{"formula": "InGaZnO₄ with an amorphous structure", "case": "Ga atom (bonded to 5 O; 3.12 Å from the defect) at an O vacancy holding two H (charge +2; as one H on metal and a hydroxyl; the missing O was bonded to 2 Ga and 1 Zn; nearest metals Ga at 2.0 Å, Zn at 2.1 Å, Ga at 2.5 Å, Ga at 3.1 Å and In at 3.4 Å)", "xc": "r²SCAN", "remark": "such values missed their lab check; a learned potential made the glass", "nuclear quadrupole coupling constant C_Q of ⁷¹Ga [MHz]": -12.8, "EFG asymmetry parameter η": 0.45}